{"formula": "Sc2NiP", "sg": "No. 38", "xc": "AM05", "formation enthalpy [eV/atom]": -1.0}
{"formula": "MgAu2Ga", "sg": "No. 123", "xc": "PET-OMat-S (machine-learned potential)", "formation enthalpy [eV/atom]": -0.4}